Simulation summary

Calculations on Ru3As2P10 (P1) with PBEsol yield a compression modulus of 154 GPa.